{"formula": "Gd3CuO6", "sg": "P-1", "xc": "r²SCAN", "bulk modulus [GPa]": 138}
{"formula": "orthorhombic Cu2SrGeSe4", "sg": "Ama2", "xc": "r²SCAN+rVV10", "bulk modulus [GPa]": 50}
{"formula": "RbCa(CO3)F", "sg": "P-62m", "xc": "r²SCAN", "energy of formation [eV/atom]": -2.62}
{"formula": "hexagonal CaB2C6", "sg": "P6/mmm", "xc": "r²SCAN+rVV10", "theoretical band gap [eV]": 0.00}
{"formula": "AgCoF5", "sg": "C2/c", "xc": "r²SCAN+U", "remark": "without scattering by spins", "lattice thermal conductivity along a at 300 K by the Boltzmann equation in r2SCAN+U [W/(m K)]": 2.28, "lattice thermal conductivity along b at 300 K by the Boltzmann equation in r2SCAN+U [W/(m K)]": 2.19, "lattice thermal conductivity along c at 300 K by the Boltzmann equation in r2SCAN+U [W/(m K)]": 2.20, "lattice thermal conductivity in its best direction at 300 K by the Boltzmann equation in r2SCAN+U [W/(m K)]": 2.61, "mean lattice thermal conductivity with one isotope of each element at 300 K by the Boltzmann equation in r2SCAN+U [W/(m K)]": 2.04}
{"formula": "cubic MgO", "sg": "F-43m", "xc": "GW (G0W0 from r²SCAN)", "theoretical band gap [eV]": 6.62, "observed": "MgO (rock-salt, Fm-3m): band gap = 7.8 eV (approximate)"}
{"formula": "monoclinic CdAg2SiTeS3", "sg": "Cm", "xc": "r²SCAN", "energy of formation [eV/atom]": -0.46}
{"formula": "Ta4NbB6", "sg": "Cmmm", "xc": "r²SCAN", "energy of formation [eV/atom]": -0.86}
{"formula": "tetragonal Sc4Te4Se", "sg": "I4/m", "xc": "r²SCAN+rVV10", "bulk modulus [GPa]": 58}
{"formula": "rhombohedral Cu4KSb2", "sg": "R-3m", "xc": "r²SCAN+rVV10", "volume [Å³/atom]": 20.2}
{"formula": "C15 Co2Gd", "xc": "r²SCAN", "energy of formation [eV/atom]": -0.08}
{"formula": "monoclinic Mo4Y2O15", "sg": "P21/c", "xc": "r²SCAN", "net moment [μB/atom]": 0.00}
{"formula": "cubic RuTe2", "xc": "r²SCAN", "density [g/cm³]": 8.87, "energy above competing phases [meV/atom]": 12, "cohesive energy [eV/atom]": 4.00, "observed": "density = 9.066 g/cm³ (pyrite)"}
{"formula": "rhombohedral beta-CuSCN", "xc": "r²SCAN+rVV10", "density [g/cm³]": 3.04, "energy above competing phases [meV/atom]": 302, "cohesive energy [eV/atom]": 4.78, "observed": "CuSCN (phase not stated): density = 2843 kg/m³, or 2.843 g/cm³ (298 K)"}
{"formula": "orthorhombic Zn2BaO3", "sg": "Immm", "xc": "evGW0", "theoretical band gap [eV]": 3.83}
{"formula": "tetragonal Ga2InAg3Se6", "sg": "I-4", "xc": "G0W0 with spin-orbit coupling", "theoretical band gap [eV]": 1.24}